First-principles data

Compound  Space group  Case  Theory  Remark  Result
(100) Ti<sub>2</sub>RuB<sub>2</sub> surface  P4/mbm, #127  thickness t = 5.8 Å  r²SCAN+rVV10  -  E<sub>surf</sub> 3.97 J/m²
(100) ordered GeS<sub>0.5</sub>Te<sub>0.5</sub> surface  P2<sub>1</sub>/m, #11  thickness t = 5.8 Å  TASK  doubtful: the cell's symmetry or starting geometry may have kept it from a lower structure  E<sub>vac</sub> − E<sub>CBM</sub> 2.85 eV